diffusion of the interstitial C along the Σ9 (221)[1-10] symmetric tilt grain boundary in CsCl-type RuAl by DFT (r2SCAN) (remark: not checked against measurements) => point-defect segregation energy from bulk RuAl (negative if exothermic) -0.97 eV